Calculated properties

Crystal	System	Theory	Remark	Mean energy of the Sb p level in the conduction band (above the valence band edge) [eV]	Bottom of the Sb p level in the conduction band (above the valence band edge) [eV]	Top of the Sb p level in the conduction band (above the valence band edge) [eV]	Filling of the Sb p level in the conduction band [%]	Share on Sb of the Sb p level in the conduction band [%]
R3m InGaZnO$_4$ with 25% of the In atoms replaced by Sb (3.1×10²¹ cm⁻³)	Ga and Zn ordered into separate layers, periodic impurities in the neutral charge state, lattice vectors from r2SCAN before doping, SOC off	r2SCAN	not checked against measurements	5.41	4.30	6.30	0.0	36
Sb-substituted ZnO (P63mc, Zn-site dopant fraction 2.08%, dopant density 8.8×10²⁰ cm⁻³)	regular array of uncharged dopant atoms, r2SCAN-optimized cell of the undoped host, site point group 3m, spin-orbit effects omitted	TASK on r2SCAN geometries	not checked against measurements; another form is close in energy, and other methods may prefer it	3.94	3.90	4.00	0.0	37